Relaxed structures from a DFT study of CH3 adsorbed on Si-terminated PtSi(011) (axes b < a < c) precovered with 4.4 PF3 per nm²

They can include metastable forms and reference structures, such as a clean host or a free molecule. Learned potentials proposed many of the starting structures, and made any amorphous part.

A slab (CF21H3P7Pt48Si48), relaxed in rev-vdW-DF2 with the first 48 atoms held:
128
Lattice="13.2958 0 0 -5.9615 11.8844 0 0 0 25" pbc="T T F"
Si 6.135 1.099 6
Si 12.101 1.52 6
Si 1.321 4.07 6
Si 7.286 4.491 6
Si -3.494 7.041 6
Si 2.472 7.462 6
Si 4.988 10.012 6
Si -2.342 10.433 6
Pt 3.877 0.831 6.859
Pt 8.06 2.352 6.859
Pt -0.938 3.802 6.859
Pt 3.245 5.323 6.859
Pt 7.544 6.773 6.859
Pt -1.569 8.294 6.859
Pt 2.729 9.744 6.859
Pt 6.912 11.265 6.859
Pt 10.164 0.376 7.21
Pt 1.167 1.826 7.21
Pt 5.35 3.347 7.21
Pt 9.648 4.797 7.21
Pt 0.535 6.318 7.21
Pt 4.834 7.768 7.21
Pt -4.279 9.289 7.21
Pt 0.019 10.739 7.21
Si 7.906 0.108 8.069
Si 10.422 2.658 8.069
Si 3.091 3.079 8.069
Si 5.607 5.629 8.069
Si -1.723 6.051 8.069
Si 0.793 8.601 8.069
Si 6.758 9.022 8.069
Si -4.021 11.572 8.069
Si 4.608 0.151 9.099
Si 7.124 2.701 9.099
Si -0.206 3.122 9.099
Si 2.31 5.672 9.099
Si 8.275 6.093 9.099
Si -2.505 8.643 9.099
Si 3.461 9.065 9.099
Si 5.977 11.615 9.099
Pt 0.567 0.984 9.958
Pt 4.866 2.433 9.958
Pt 9.049 3.955 9.958
Pt 0.051 5.405 9.958
Pt 4.234 6.926 9.958
Pt 8.533 8.376 9.958
Pt -0.58 9.897 9.958
Pt 3.719 11.347 9.958
Pt -3.286 10.859 10.247
Pt 6.968 0.516 10.291
Pt 11.153 1.957 10.27
Pt 2.161 3.47 10.301
Pt 6.348 4.925 10.263
Pt -2.657 6.457 10.278
Pt 1.524 7.895 10.274
Pt 5.818 9.415 10.271
Si 2.876 1.286 11.033
Si -1.912 4.268 11.017
Si 6.564 7.235 11.011
Si 1.731 10.218 11.01
Si 8.934 1.644 11.288
Si 4.122 4.621 11.266
Si -0.698 7.587 11.288
Si 7.784 10.548 11.25
Si 0.843 4.539 12.249
Si 9.292 7.522 12.238
Si 4.466 10.489 12.214
Si -0.346 1.084 12.285
Si 5.651 1.604 12.256
Si 8.139 4.059 12.318
Si 3.288 7.031 12.297
Si -1.5 10.03 12.307
Pt 10.153 5.373 12.899
Pt 5.295 8.312 12.889
Pt 0.496 11.33 12.95
Pt 10.574 0.841 13.011
Pt 1.687 2.37 13.021
Pt -1.091 3.254 13.007
Pt 5.753 3.852 13.031
Pt 7.338 6.227 13.006
Pt 0.925 6.787 13.036
Pt 2.512 9.205 12.99
Pt -3.87 9.779 12.998
Pt 3.673 0.322 13.052
Pt 6.793 10.804 13.607
Pt 8.049 1.964 13.707
Pt 3.148 4.918 13.667
Pt -1.618 7.923 13.68
Si 3.926 2.586 14.106
Si -1.016 5.478 14.129
Si 7.45 8.411 14.134
Si 2.678 11.397 14.12
Si 1.531 0.19 14.16
Si 10.156 3.281 14.25
Si 5.27 6.228 14.253
Si 0.494 9.214 14.279
P 6.126 11.149 15.749
P 2.385 5.133 15.781
P -2.268 8.36 15.8
C 3.949 2.104 15.933
P 7.576 2.214 15.896
H 4.331 1.085 16.063
F 11.406 0.608 16.174
P -2.064 4.452 16.159
P 6.402 7.347 16.194
F -2.675 9.826 16.194
P 1.729 10.27 16.207
H 2.9 2.108 16.27
F 1.308 4.092 16.258
F 1.691 6.44 16.282
F 6.922 3.536 16.418
F -3.5 7.59 16.391
F 5.082 10.152 16.362
F 6.605 1.189 16.586
H 4.53 2.794 16.556
F 7.262 6.117 16.696
F 2.491 8.954 16.656
F -1.441 3.157 16.837
F 8.765 2.114 16.909
F 7.226 11.112 16.866
F 9.89 4.688 17
F 3.414 4.963 16.954
F -1.24 8.108 16.95
F -1.239 5.453 17.139
F 5.129 7.254 17.169
F 7.115 8.415 17.183
F 0.488 10.296 17.223
F 2.594 11.231 17.187

A slab (F21P7Pt48Si48), relaxed in rev-vdW-DF2 with the first 48 atoms held:
124
Lattice="13.2958 0 0 -5.9615 11.8844 0 0 0 25" pbc="T T F"
Si 6.135 1.099 6
Si 12.101 1.52 6
Si 1.321 4.07 6
Si 7.286 4.491 6
Si -3.494 7.041 6
Si 2.472 7.462 6
Si 4.988 10.012 6
Si -2.342 10.433 6
Pt 3.877 0.831 6.859
Pt 8.06 2.352 6.859
Pt -0.938 3.802 6.859
Pt 3.245 5.323 6.859
Pt 7.544 6.773 6.859
Pt -1.569 8.294 6.859
Pt 2.729 9.744 6.859
Pt 6.912 11.265 6.859
Pt 10.164 0.376 7.21
Pt 1.167 1.826 7.21
Pt 5.35 3.347 7.21
Pt 9.648 4.797 7.21
Pt 0.535 6.318 7.21
Pt 4.834 7.768 7.21
Pt -4.279 9.289 7.21
Pt 0.019 10.739 7.21
Si 7.906 0.108 8.069
Si 10.422 2.658 8.069
Si 3.091 3.079 8.069
Si 5.607 5.629 8.069
Si -1.723 6.051 8.069
Si 0.793 8.601 8.069
Si 6.758 9.022 8.069
Si -4.021 11.572 8.069
Si 4.608 0.151 9.099
Si 7.124 2.701 9.099
Si -0.206 3.122 9.099
Si 2.31 5.672 9.099
Si 8.275 6.093 9.099
Si -2.505 8.643 9.099
Si 3.461 9.065 9.099
Si 5.977 11.615 9.099
Pt 0.567 0.984 9.958
Pt 4.866 2.433 9.958
Pt 9.049 3.955 9.958
Pt 0.051 5.405 9.958
Pt 4.234 6.926 9.958
Pt 8.533 8.376 9.958
Pt -0.58 9.897 9.958
Pt 3.719 11.347 9.958
Pt 6.349 4.93 10.243
Pt 6.97 0.517 10.286
Pt 11.153 1.956 10.274
Pt 2.163 3.461 10.289
Pt -2.659 6.456 10.277
Pt 1.52 7.892 10.275
Pt 5.818 9.417 10.27
Pt -3.288 10.865 10.254
Si -1.915 4.271 11.017
Si 6.567 7.234 11.008
Si 1.736 10.214 11.009
Si 2.882 1.284 11.073
Si 8.931 1.646 11.29
Si 4.12 4.611 11.252
Si -0.701 7.586 11.293
Si 7.784 10.552 11.259
Si 5.636 1.597 12.226
Si 9.299 7.539 12.246
Si 4.457 10.494 12.221
Si -0.355 1.103 12.292
Si 8.145 4.065 12.307
Si 0.825 4.545 12.262
Si 3.271 7.023 12.308
Si -1.529 10.044 12.314
Pt 10.144 5.373 12.908
Pt 5.284 8.307 12.874
Pt 0.49 11.316 12.918
Pt 10.546 0.851 13.024
Pt 1.676 2.384 12.989
Pt -1.13 3.261 13.013
Pt 5.773 3.862 12.974
Pt 7.357 6.241 13.002
Pt 2.508 9.207 12.998
Pt -3.887 9.799 13.021
Pt 3.673 0.326 13.107
Pt 0.915 6.796 13.061
Pt 3.171 4.886 13.619
Pt 6.773 10.812 13.585
Pt 7.998 1.966 13.695
Pt -1.644 7.916 13.668
Si -1.019 5.473 14.146
Si 7.433 8.423 14.143
Si 2.647 11.411 14.128
Si 1.522 0.234 14.215
Si 4.007 2.53 14.171
Si 5.273 6.213 14.218
Si 10.108 3.269 14.263
Si 0.47 9.209 14.262
P 6.088 11.137 15.738
P 7.293 2.229 15.829
P 2.5 4.95 15.786
P -2.299 8.331 15.796
F 11.378 0.596 16.18
F 1.334 3.996 16.222
P -2.089 4.424 16.189
P 6.374 7.307 16.187
F -2.731 9.783 16.205
P 1.647 10.287 16.205
F 6.608 3.558 16.288
F 5.024 10.142 16.325
F 6.238 1.213 16.397
F 1.982 6.284 16.417
F -3.511 7.53 16.385
F 7.289 6.1 16.646
F 2.408 8.982 16.688
F -1.415 3.13 16.814
F 3.554 4.554 16.878
F -1.256 8.083 16.934
F 7.176 11.063 16.863
F 8.377 2.128 16.952
F 9.875 4.58 17.064
F -1.282 5.431 17.171
F 5.107 7.107 17.157
F 7.028 8.377 17.209
F 0.382 10.311 17.187
F 2.472 11.277 17.186
